Computed values

| formula | symmetry | method | c [angstrom] | observed |
|---|---|---|---|---|
| ZrAu₂ | I4/mmm, No. 139 | PBEsol | 8.733 | a = 3.544, c = 8.732 Å (MoSi2 type) |
| natrotantite (Na₂Ta₄O₁₁) | - | r2SCAN | 36.703 | a = 6.208, c = 36.659 Å (hexagonal) |